Simulation summary

orthorhombic CdZn3Sn2O8 (Imm2), neutral native Sn interstitial, 28 atoms per supercell, pure elements as reference by vdW-DF-cx (remark: doubtful: it includes the strain energy of another functional's geometry) => E_f 3.67 eV
rhombohedral In3AlAs3Sb (R3m), neutral Al-on-Sb antisite, 32 atoms per supercell, pure elements as reference by PBEsol (remark: doubtful) => E_f 1.21 eV
B2 KCl (Pm-3m), (110) surface, 15.9 Å film by LDA => electron affinity 1.62 eV; vs measured: KCl (Fm-3m): electron affinity 0.4 eV
tetragonal HfGeO4 (I4_1/a), Al on the Ge site, 1 out of 4 by AM05 => net spin magnetization integrated over the cell 0.994 μB, highest spin moment of any atom 0.104 μB
monoclinic GaPb2Sn2 (P2/c), (100)-oriented surface, 18.3 Å thick film by PBE (remark: doubtful: it includes the strain energy of another functional's geometry) => surface energy per unit area 0.34 J m⁻²
hexagonal TaNbN2 (P-6m2), neutral B in an interstitial position, supercell of 36 atoms by PBEsol => maximum host-atom displacement 0.076 Å
tetragonal InAgTe2 (P-42_1m), (100)-oriented surface, 7.3 Å thick film by r²SCAN => electron affinity 4.32 eV
trigonal TiTa2 (P-3m1), (0001)-oriented surface, 14.1 Å thick film by PBEsol => work function Φ 3.92 eV
trigonal In3P2Sb (P3m1) by PET-MAD-S 1.6 (machine-learned potential) => lowest zone-center optical phonon frequency (negative if imaginary) 39.45 1/cm
eskolaite (Cr2O3) by HSE06 => theoretical maximum gap around the Fermi energy 4.497 eV, theoretical energy gap between occupied and unoccupied states 4.497 eV, highest spin moment of any atom 2.371 μB; vs measured: band gap 3.35 eV, ordered moment 2.8 μB (corundum, for Cr, neutron diffraction)
cubic PdRu3 (Pm-3m), (111)-oriented surface, 17.5 Å thick film by PBE (remark: doubtful: it includes the strain energy of another functional's geometry) => surface energy per unit area 2.00 J m⁻²
orthorhombic W3Ge2Si4 (Fmm2), neutral W vacancy (next to 2 Ge and 8 Si), 27 atoms per supercell, pure elements as reference by PBE (remark: doubtful: it includes the strain energy of another functional's geometry) => E_f 2.59 eV
Nb3SnSe5S3, sheet by PBEsol => ⟨d_NN⟩ 2.520 Å, z_max − z_min of the atomic positions 3.253 Å, lattice parameter a 7.185 Å, b-axis length 12.46 Å, mean S–neighbor distance (3 nearest neighbors) 2.496 Å, mean Se–neighbor distance (3 nearest neighbors) 2.628 Å
monoclinic Al2Si2O7 (C2/c), (001)-oriented surface, 4.4 Å thick film by PBE0@PBE => theoretical band gap 6.27 eV
SnGeO4 (I41/a) by PBE+D3 (remark: doubtful: it includes the strain energy of another functional's geometry) => ΔH_f -1.49 eV/atom
rhombohedral PbHfNP (R3m) by LDA => density of electronic states g(E) within roughly 0.2 eV on either side of the Fermi level 0.313 states/eV per atom, Fermi-surface average of v_F 4.230 10⁵ m/s
monoclinic ZrSnS4 (P2/m), sheet, N = 2 layers by MACE-MPA-0+D3(BJ) (machine-learned potential) => cleavage energy E_cl 0.44 J m⁻²
tetragonal WMoGe2Si2 (P4mm), (110)-oriented surface, 7.0 Å thick film by PBEsol => density of electronic states g(E) within roughly 0.2 eV on either side of the Fermi level 0.714 states/eV per atom
D023 ZrAl3 (I4/mmm), (100)-oriented surface, 6.0 Å thick film by r²SCAN => surface energy per unit area 1.84 J m⁻²
SnCuO2 (P4mm) by PBE+D3(BJ) => volume per atom 15.1 Å³/atom
monoclinic Si3C2Ge (C2), (100)-oriented surface, 9.9 Å thick film by HSE06@PBE => theoretical lowest direct bandgap 1.071 eV
monoclinic BeHg3Zn2S6 (Cm) by LDA (remark: doubtful: it includes the strain energy of another functional's geometry) => ΔH_f -0.52 eV/atom
monoclinic HfTiO4 (P2_1/m), (010)-oriented surface, 3.8 Å thick film by PBEsol => electron affinity 3.51 eV
tetragonal LaCuOSe (P4/nmm), (100)-oriented surface, 4.0 Å thick film by SevenNet-l3i5+D3(BJ) (machine-learned potential) => surface energy per unit area 0.87 J m⁻²